Simulation summary

MgPb6S7 (C2/m, no. 12), (001) slab, 9.1-Å-thick slab
functional: GGA-PBEsol
valence band maximum below the vacuum level: 4.63 eV

Sc2RhIn8 (P4/mmm, no. 123), neutral In self-interstitial, 33-atom supercell, referenced to the pure elements
functional: r2SCAN+rVV10
energy of formation: 2.21 eV

GeI2 (germanium diiodide) (P-3m1, no. 164), ultrathin sheet, layer count 4
functional: TASK
computed minimum direct energy gap: 2.877 eV

Zr2Sn (I4/mcm, no. 140), (101) slab, 10.9-Å-thick slab
functional: HSE
computed band gap: 0.00 eV

Zn2ZrF8 (C2/m, no. 12)
functional: PET-MAD-S 1.6 (machine-learned potential)
ΔH_f: -3.21 eV atom⁻¹

Pb2SnS3, (100)-oriented slab, approximately 8 Å thick, {110} in cubic notation, with mercury replacing the outermost lead
functional: rVV10
computed minimum direct energy gap: 0.447 eV

LiRaFeF6 (P312, no. 149), (11-20) slab, 5.3-Å-thick slab
functional: HSE
computed band gap: 5.21 eV

TiV5W6 (Immm, no. 71), (001) slab, 13.0-Å-thick slab
functional: HSE
electronic density of states near the Fermi level (within about 0.2 eV): 0.793 states/eV per atom

Na2H4AlO4Cl (P4/nmm), neutral Al vacancy, 48-atom cell
functional: GGA-PBEsol
average outward displacement of the defect's nearest neighbors: -0.221 angstrom
maximum host-atom displacement: 2.144 angstrom

In5P2AsSb2 (Cm, no. 8), Si substitutional on P, 1 in every 6 substituted
functional: HSE
computed gap between the highest occupied and lowest unoccupied levels: 0.000 eV

TlCdSbBr6 (P312, no. 149), (11-20) slab, 3.6-Å-thick slab
functional: HISS
CBM depth below vacuum: 4.08 eV

Ta5W6Mo (Immm, no. 71), (001) slab, 20.3-Å-thick slab
functional: r²SCAN
electronic density of states near the Fermi level (within about 0.2 eV): 0.636 states/eV per atom

Nb2Mn2FeAl (Cmcm, no. 63)
functional: PET-OMat-S (machine-learned potential)
V/N: 13.8 Å³/atom

Ga2AlB2As5 (R3m, no. 160)
functional: GGA-PBEsol
bulk modulus B: 86 GPa

HfWSi (Pnma, no. 62), Cr substitutional on W, 1 in every 8 substituted
functional: GGA-PBEsol
substitutional energy: 0.18 eV

ordered Rb0.8K0.2I (Immm, no. 71), neutral K self-interstitial, 30-atom supercell, referenced to the pure elements
functional: PET-OMat-S (machine-learned potential)
energy of formation: 0.87 eV